With r2SCAN+rVV10, we obtain for cubic aluminum phosphide (110) covered by hexagonal SrPd$_5$(0001) (remark: this method failed a lab check: work of separation) an interface separation energy of 2.51 J m⁻².
With r2SCAN+rVV10, we obtain for hexagonal gallium(II) sulfide (0001) covered by fcc palladium(111) a shortest nearest-neighbor distance across the interface of 2.35 angstrom and an interface dipole Δ of 0.692 eV.
Calculations on cadmium chloride/In2Se3-up bilayer with r2SCAN+rVV10 yield an areal binding energy of 10.1 meV Å⁻², an interlayer distance of 3.39 angstrom and an interface dipole Δ of -0.0777 eV.
Calculations on MoTeSe on MgAl2Se4 with r2SCAN+rVV10 yield an areal binding energy of 14.3 meV Å⁻², an interlayer distance of 3.58 angstrom and an interface dipole Δ of 0.122 eV.
Calculations on the silicon/Si$_{0.09375}$Ge$_{0.90625}$ heterojunction, (001) orientation, at the in-plane lattice constant of Si$_{0.6875}$Ge$_{0.3125}$ with HSE06 + spin-orbit coupling yield a conduction-band edge of Si$_{0.09375}$Ge$_{0.90625}$ above that of Si of 0.540 eV, a valence-band edge of Si above that of Si$_{0.09375}$Ge$_{0.90625}$ of -0.792 eV, a theoretical bandgap of Si of 0.918 eV and a theoretical bandgap of Si$_{0.09375}$Ge$_{0.90625}$ of 0.665 eV.
With r2SCAN meta-GGA, we obtain for a-Ta$_{0.7}$Sc$_{0.3}$O$_{1.6}$N$_{0.4}$ on top of gallium nitride (remark: a learned potential made the glass) an insulator mass density ρ of 6.73 g/cm^3 and a high-frequency dielectric constant of the insulator of 4.57.
Calculations on I41/a CaZnF4(112) on I41/amd YVO4(100) with r2SCAN+rVV10 yield an interface separation energy of 1.09 J m⁻², a shortest nearest-neighbor distance across the interface of 1.95 angstrom and an interface dipole Δ of -0.816 eV.
With r2SCAN+rVV10 with HSE06 band edges, we obtain for Pnma SrCaSi(001) on P42/mnm SnO2(100) a valence-band edge of SrCaSi above that of SnO$_2$ of 3.42 eV and a conduction-band edge of SrCaSi above that of SnO$_2$ of 1.41 eV.
Calculations on Cmcm ZrTe5(010) on F-43m AlAs(111)A with r2SCAN+rVV10 yield a shortest nearest-neighbor distance across the interface of 2.60 angstrom and an interface dipole Δ of -0.363 eV.
Calculations on Fdd2 Ba3P4(010) on P42/mnm SnO2(100) with r2SCAN+rVV10 with HSE06 band edges yield a valence-band edge of Ba$_3$P$_4$ above that of SnO$_2$ of 3.25 eV and a conduction-band edge of Ba$_3$P$_4$ above that of SnO$_2$ of 1.47 eV.
Calculations on cubic calcium sulfide (100) covered by tetragonal barium titanate (100) with r2SCAN+rVV10 yield an interface separation energy of 1.78 J m⁻², a shortest nearest-neighbor distance across the interface of 2.43 angstrom and an interface dipole Δ of 0.351 eV.
With r2SCAN+rVV10 with HSE06 band edges, we obtain for a film of antiperovskite Sr$_3$BiN(110) on cubic barium stannate (110) a valence-band edge of Sr$_3$BiN above that of BaSnO$_3$ of 3.31 eV and a conduction-band edge of Sr$_3$BiN above that of BaSnO$_3$ of 1.45 eV.
Calculations on γ′-Cu$_3$Al(001) covered by rhombohedral diyttrium carbide (0001) with r2SCAN+rVV10 yield an interface separation energy of 2.79 J m⁻², a shortest nearest-neighbor distance across the interface of 2.67 angstrom and a junction contact potential of -0.923 eV.
With r2SCAN+rVV10, we obtain for cubic sodium bromide (100) covered by cubic zinc sulfide (110) an interface separation energy of 0.212 J m⁻², a shortest nearest-neighbor distance across the interface of 2.60 angstrom and an interface dipole Δ of 0.472 eV.
With r2SCAN+rVV10 with HSE06 band edges, we obtain for a film of cubic strontium titanate (110) on cubic boron phosphide (110) a valence-band edge of SrTiO$_3$ above that of BP of -2.74 eV and a conduction-band edge of SrTiO$_3$ above that of BP of -1.36 eV.
Calculations on a rhodium/InAlAs$_2$(001) Schottky contact with r2SCAN with HSE06 band edges (remark: this method failed a lab check: a barrier's change between two contacts on one III–V crystal; this method failed a lab check: a barrier's change between two nitrides or other such compounds on Si or Ge) yield an n-type Schottky barrier height of 0.818 eV and a p-type Schottky barrier height of 0.542 eV.
With r2SCAN+rVV10 with HSE06 band edges, we obtain for R-3 ZnPtF6(01-12) on Fd-3m Si(110), fit 2 a valence-band edge of ZnPtF$_6$ above that of Si of -3.15 eV and a conduction-band edge of ZnPtF$_6$ above that of Si of 0.00561 eV.
Calculations on orthorhombic lead zirconate (100) covered by cubic boron arsenide (110) with r2SCAN+rVV10 yield an interface separation energy of 0.645 J m⁻², a shortest nearest-neighbor distance across the interface of 1.41 angstrom and an interface dipole Δ of 0.434 eV.
With r2SCAN+rVV10, we obtain for trigonal magnesium chloride (0001) covered by hexagonal sodium peroxide (0001) an interface separation energy of 0.0775 J m⁻², a shortest nearest-neighbor distance across the interface of 2.94 angstrom and an interface dipole Δ of 0.854 eV.
Calculations on trigonal CaIr$_2$P$_2$(0001) covered by fluorite-type nickel disilicide (111) with r2SCAN+rVV10 (remark: this method failed a lab check: work of separation) yield an interface separation energy of 2.33 J m⁻².
Calculations on ilmenite-type LiNbO3 (R-3) with r2SCAN meta-GGA yield a modulus of rigidity (G) of 41 GPa and an E of 106 GPa. In the lab, LiNbO3 (R3c) shows a Young's modulus of 170 GPa. In the lab, LiNbO3 (trigonal, R3c) shows a shear modulus of 66.2 GPa (single crystal, 293 K, Hill average of single-crystal constants, adiabatic, resonance).
Calculations on a film of cubic argon(100) on scheelite-type CaZnF$_4$(001) with r2SCAN+rVV10 with HSE06 band edges yield a valence-band edge of Ar above that of CaZnF$_4$ of -0.523 eV and a conduction-band edge of Ar above that of CaZnF$_4$ of 2.07 eV.
Calculations on Sb$_2$Te$_2$Se/hafnium nitride bromide bilayer with HSE06 with r2SCAN's spin-orbit shift yield a theoretical bandgap of HfNBr of 2.97 eV and a theoretical bandgap of Sb$_2$Te$_2$Se of 0.762 eV.
With r2SCAN+rVV10 with HSE06 band edges, we obtain for a film of trigonal cadmium metaarsenate (10$\bar{1}$0) on indium monoselenide (0001) [P$\bar{6}$m2] a valence-band edge of CdAs$_2$O$_6$ above that of InSe of -3.73 eV and a conduction-band edge of CdAs$_2$O$_6$ above that of InSe of -0.608 eV.
With r2SCAN+rVV10, we obtain for P-4m2 AlGaAs2(100) [zincblende (110)] on F-43m SiGe(110) an interface separation energy of 2.40 J m⁻², a shortest nearest-neighbor distance across the interface of 2.38 angstrom and an interface dipole Δ of -0.450 eV.
Calculations on the germanium/In$_{0.375}$Al$_{0.25}$Ga$_{0.375}$P heterojunction, (110) orientation, at the in-plane lattice constant of GaAs with HSE06 + spin-orbit coupling yield a valence-band edge of Ge above that of In$_{0.375}$Al$_{0.25}$Ga$_{0.375}$P of 1.12 eV, a theoretical bandgap of Ge of 0.711 eV and a theoretical bandgap of In$_{0.375}$Al$_{0.25}$Ga$_{0.375}$P of 2.18 eV.
With r2SCAN+rVV10 with HSE06 band edges, we obtain for R-3m KTbS2(0001) on P-3m1 MgI2(0001) (remark: 4f levels left out) a valence-band edge of KTbS$_2$ above that of MgI$_2$ of 3.55 eV and a conduction-band edge of KTbS$_2$ above that of MgI$_2$ of 2.55 eV.
With r2SCAN+rVV10, we obtain for half-Heusler lithium zinc phosphide (110) covered by tetragonal NbPd$_3$(001) (remark: this method failed a lab check: work of separation) an interface separation energy of 2.54 J m⁻².
With r2SCAN+rVV10 with HSE06 band edges, we obtain for Mg(OH)2 on Bi2Se3 (remark: unreliable, as it has next to no gap; this method failed a lab check: barrier for holes) a valence-band edge of Bi$_2$Se$_3$ above that of Mg(OH)$_2$ of -0.473 eV.
Calculations on a film of cubic manganese selenide (100) on M'-GdTaO$_4$(001) with r2SCAN+rVV10 with HSE06 band edges (remark: 4f levels left out) yield a valence-band edge of MnSe above that of GdTaO$_4$ of 3.64 eV and a conduction-band edge of MnSe above that of GdTaO$_4$ of 0.231 eV.
Calculations on hexagonal cadmium selenide (10$\bar{1}$0) covered by rock-salt thorium monoselenide (100) with r2SCAN+rVV10 yield a shortest nearest-neighbor distance across the interface of 2.92 angstrom and an interface dipole Δ of -2.15 eV.
Calculations on Pnma LaYO3(001) on P42/mnm GeO2(110), fit 2 with r2SCAN+rVV10 yield an interface separation energy of 2.71 J m⁻², a shortest nearest-neighbor distance across the interface of 1.84 angstrom and an interface dipole Δ of -3.70 eV.